First-principles data

Compound & Symmetry & Functional & Band center of the strongest IR absorption [1/cm] & Intensity of the strongest infrared line [km/mol] & sum of IR intensities [km/mol] & Highest LO frequency of the IR-active modes [1/cm] \\
\hline
marcasite-type osmium diphosphide & - & r²SCAN & 255 & 972 & 2525 & 421 \\
La$_{4}$N$_{2}$S$_{3}$ & Pnnm, no. 58 & r²SCAN & 284 & 2284 & 9330 & 535 \\
CuCrV4O12 & C2 & r2SCAN+U and HSE06 & 670 & 8651 & 21341 & 977 \\
Cd4BeTe5 & I-4 & r2SCAN+rVV10 and r2SCAN & 414 & 668 & 1860 & 423 \\
CaBiO3 & R3 & r²SCAN & 236 & 674 & 3954 & 604 \\
Cd4Al6MoO16 & I-43m & r²SCAN & 835 & 5774 & 16535 & 947 \\
BaHgSnS4 & Ama2 & r2SCAN+rVV10 and r2SCAN & 216 & 244 & 2033 & 394 \\
CaMg2N2 & P-3m1 & r²SCAN & 478 & 2465 & 4412 & 657 \\
SrCaB5O9Cl·H2O & P1 & r²SCAN & 975 & 2366 & 17135 & 3504 \\
CuGaTeSe & I212121 & r2SCAN+rVV10 and r2SCAN & 221 & 142 & 540 & 240 \\
Ba2NdSbO6 & R-3 & r²SCAN & 598 & 2139 & 8479 & 697 \\
AgPb2Br5 & C2/c & r2SCAN+rVV10 and r2SCAN & 61 & 232 & 1181 & 155 \\
Ca5V3O13 & P63/m & r2SCAN and HSE06 & 816 & 5317 & 14111 & 938 \\
TiRhSn & Cm & r²SCAN & 239 & 324 & 1557 & 280 \\
calcium copper oxychloride & I4/mmm, no. 139 & r2SCAN and HSE06 & 630 & 986 & 3103 & 684 \\
BaMgPF & P4/nmm, no. 129 & r²SCAN & 285 & 787 & 1636 & 379 \\